First-principles data

CaSi/Si(111), with Sb segregation by r²SCAN → interface energy E$_{int}$ 0.33 J m⁻²
NiSi/Si(001), with Pd segregation by r²SCAN → interface energy E$_{int}$ 1.08 J m⁻²
K on Si(001) by r²SCAN → interface energy E$_{int}$ 0.14 J m⁻²
Zr$_2$Ga/AlN(000-1) by r²SCAN → interface energy E$_{int}$ 0.33 J m⁻²
WSi$_2$/InAs(110) by r²SCAN → interface energy E$_{int}$ 1.98 J m⁻²
TiPt$_8$/Ge(111) by r²SCAN → interface energy E$_{int}$ -0.25 J m⁻²
Ba/N-terminated diamond(001) by r²SCAN → interface energy E$_{int}$ 1.78 J m⁻²
Re on AlSb(001) by r²SCAN → interface energy E$_{int}$ 1.40 J m⁻²
ZrCu5 on InGaAs2(110) by r²SCAN → interface energy E$_{int}$ 0.60 J m⁻²
TiN on Ga2AsSb(110) by r²SCAN → interface energy E$_{int}$ 1.93 J m⁻²
VP/Si(001) by r²SCAN → interface energy E$_{int}$ 1.90 J m⁻²
Sc$_3$RuC$_4$/c-BN(110) by r²SCAN → interface energy E$_{int}$ 2.39 J m⁻²